DFT results

| formula | space group | case | method | remark | result |
|---|---|---|---|---|---|
| coherent epitaxial Ag film on Rh(111) | - | 1 monolayer | r²SCAN+rVV10 | the slab's magnetism may be an artefact | work function 4.82 eV; shortest distance from the first layer to substrate Rh 2.86 Å; Bader charge per atom of the first layer 0.01 e; magnitude of the top layer's Hirshfeld spin moment per atom 0.00 μB; top layer's d-band centre relative to the Fermi level -4.44 eV |
| clean Cu(110) surface after uptake of 1.4 N atoms/nm² | - | 0.72 nm² cell | r²SCAN+rVV10 | this method missed its lab check on level shifts | work function 4.72 eV; change in work function from the unmodified surface 0.17 eV |
| acac adlayer on Co/Si-terminated CoSi(100) | - | 1.17 nm² cell, acac: acetylacetonate | rev-vdW-DF2 | - | work function (3.4 per nm²) 3.03 eV; mean Bader charge per adsorbate (3.4 per nm²) -0.95 e; work function (4.3 per nm²) 4.56 eV; mean Bader charge per adsorbate (4.3 per nm²) -0.86 e; work function (5.1 per nm²) 4.15 eV; mean Bader charge per adsorbate (5.1 per nm²) -0.81 e |
| NiSi | Pnma | unsupported Ø 1.28 nm nanowire with [010] axial orientation, made, 36 atoms per repeat, as Ni18Si18 | PBEsol on rescaled r²SCAN geometries | this method missed its lab check on elements' work functions | work function 4.62 eV |